According to r²SCAN+U, Y4NiV3O16 (space group C222) has a bulk modulus B_0 of 135 GPa.

According to r2SCAN, BaZnC₂N₄ (space group I4̄2d, tetragonal) has a ρ of 3.86 g/cm³, a formation energy with respect to competing phases of -36 meV/atom and an E_coh of 5.32 eV atom⁻¹.